First-principles data

With PET-MAD-S 1.6 (machine-learned potential), we obtain for a neutral hafnium antisite on the titanium site in ordered Hf<sub>0.5</sub>Ti<sub>0.5</sub>O<sub>2</sub> (#113) (24-atom cell, from the pure elements) a formation energy of -1.18 eV.